DFT results

Calculations on trigonal Bi4Sb2S3 [P-3m1, trigonal] with rVV10 yield a conduction-band effective mass of 0.09 mₑ.
Calculations on rhombohedral B3N2As [R32, rhombohedral] with LDA yield a theoretical energy band gap of 1.0 eV.
Calculations on orthorhombic NbVFe [Imma, orthorhombic] with rMS-RPBEl yield a heat of formation of -0.1 eV/atom.
With HSE06, we obtain for trigonal InAl5As3P3 [P3m1, trigonal] (biaxially strained by -3% in the (0001) plane) (remark: without LO-TO splitting) an ω_max(Γ) of 482 cm⁻¹.